Simulation summary

Compound & Symmetry & System & Method & Result \\
\hline
Ti$_{2}$Rh$_{2}$ZnCu & C2/m, no. 12 & - & SCAN+rVV10 & average DOS within approximately ±0.2 eV of the Fermi level 0.617 states/eV per atom \\
PdO2F5 & P1 & -2.4% uniaxial strain along [001] & PBEsol+DMFT & theoretical electronic band gap 0.00 eV \\